First-principles data

S_Ru at the Σ5(210)[001] STGB in RuAl (CsCl structure), 0.84 solute atoms per nm² | RPBE (remark: not checked against measurements) | segregation energy from the same sort of site in bulk RuAl (negative if bound) (most stable site): -1.90 eV